First-principles data

| Formula | System | Functional | Remark | Result |
|---|---|---|---|---|
| gaseous SnO(OH)⁺ | singlet, rearranged, cation of: hydroxooxotin | ωB97X-D3(BJ) | - | Hirshfeld charge on the Sn atom 1.03 e |
| Cu2O(100) with 5.6 bridging OH per nm² (a model of copper's native oxide) | reaction O-H* + Ru(PhEt)(Et-chd) → O-Ru(PhEt)(Et-chd·H)* (Ru(PhEt)(Et-chd) = (1-ethyl-1,4-cyclohexadiene)(ethylbenzene)ruthenium), 1.43 nm² cell | r2SCAN+rVV10 | not checked against measurements | reaction energy (from the separated reactants to the adsorbed products) -0.58 eV |
| gas-phase reaction [La(iPr)3]2 → 2 La(iPr)3 | - | a collision-limit estimate on PBE0-D3(BJ) | not checked against measurements | log10 of an upper bound on the high-pressure rate constant in s⁻¹ (200 °C) 3.4; log10 of an upper bound on the high-pressure rate constant in s⁻¹ (300 °C) 6.3; log10 of an upper bound on the high-pressure rate constant in s⁻¹ (400 °C) 8.3 |
| initially bare Cu(110), after adsorbing 16.7 O per nm² | reaction H2O(g) → O(surface) + H2(g), 0.72 nm² cell | r2SCAN+rVV10 | this method missed its lab check; a rebuilt layer, which a real surface needn't reach; r2SCAN+rVV10's magnetism here may be an artefact | mean reaction energy (from zero up to this coverage) 0.84 eV |